HSE06 hybrid DFT gives the P 2p3/2 core level of CuPN2 (I-42d) a binding energy from the valence band top of 132.00 eV.

r2SCAN meta-GGA predicts that the Se 3d core level of tetragonal AgInSe2 (reference: 2H-NbSe2, in space group 194) has a binding energy from the valence band top of 53.72 eV, a binding energy shift of 0.62 eV, an initial state part of the shift of 0.12 eV and a screening part of the shift of 0.50 eV.